DFT results

- intermetallic BaLaPd4 in F-43m: r²SCAN wavelength of the dip in reflectivity 470 nm, reflectivity at the dip 47 %
- intermetallic Y4GaSn3 in Pmm2: r²SCAN wavelength of the dip in reflectivity 670 nm, reflectivity at the dip 40 %
- intermetallic Y3Au4Al4 in Immm: r²SCAN wavelength of the dip in reflectivity 460 nm, reflectivity at the dip 33 %
- YSc2CBi in P4/mmm: r²SCAN wavelength of the dip in reflectivity 520 nm, reflectivity at the dip 30 %
- EuMnNH2 in P4/mmm: r²SCAN wavelength of the dip in reflectivity 660 nm, reflectivity at the dip 36 %
- intermetallic In15SnBi4 in P4/mmm: r2SCAN+rVV10 wavelength of the dip in reflectivity 610 nm, reflectivity at the dip 79 %
- silver telluride AgTe2 in Pnnm: r2SCAN+rVV10 wavelength of the dip in reflectivity 720 nm, reflectivity at the dip 33 %
- scandium hafnium arsenide ScHfAs2 in R-3m: r²SCAN wavelength of the dip in reflectivity 730 nm, reflectivity at the dip 32 %
- intermetallic CoGa5 in I4/mcm: r²SCAN wavelength of the dip in reflectivity 480 nm, reflectivity at the dip 62 %
- bismuth aluminum selenide BiAlSe2 in C2/c: r2SCAN+rVV10 wavelength of the dip in reflectivity 680 nm, reflectivity at the dip 33 %
- TiSbS2 in C2/c: r²SCAN wavelength of the dip in reflectivity 410 nm, reflectivity at the dip 34 %
- intermetallic PtGaSn in F-43m: r²SCAN wavelength of the dip in reflectivity 560 nm, reflectivity at the dip 48 %
- Hf8C3N3S2 in P-3m1: r²SCAN wavelength of the dip in reflectivity 420 nm, reflectivity at the dip 34 %
- yttrium palladium antimonide Y4Pd15Sb in P4/mmm: r²SCAN wavelength of the dip in reflectivity 630 nm, reflectivity at the dip 46 %
- intermetallic CaTa2Ir2 in I4/mmm: r²SCAN wavelength of the dip in reflectivity 510 nm, reflectivity at the dip 38 %
- intermetallic MgNiZn2 in I4/mmm: r²SCAN wavelength of the dip in reflectivity 660 nm, reflectivity at the dip 57 %
- intermetallic La3RuBi in P6_3/mmc: r2SCAN+rVV10 wavelength of the dip in reflectivity 480 nm, reflectivity at the dip 48 %
- Cr2AlC (chromium aluminum carbide) in R-3m: r²SCAN wavelength of the dip in reflectivity 440 nm, reflectivity at the dip 43 %
- yttrium gallium germanide Y8GaGe5 in I-4: r²SCAN wavelength of the dip in reflectivity 420 nm, reflectivity at the dip 36 %
- La2Zn2Ge3 in Cmcm: r²SCAN wavelength of the dip in reflectivity 490 nm, reflectivity at the dip 50 %
- ordered IrIn0.5Ga0.5 in P4/mmm: r²SCAN wavelength of the dip in reflectivity 420 nm, reflectivity at the dip 39 %
- trigonal barium disilicide: r²SCAN wavelength of the dip in reflectivity 430 nm, reflectivity at the dip 38 %
- intermetallic CaZr2Ir3 in P4/mmm: r²SCAN wavelength of the dip in reflectivity 500 nm, reflectivity at the dip 36 %
- Nb4AuC2O in P-6m2: r²SCAN wavelength of the dip in reflectivity 460 nm, reflectivity at the dip 48 %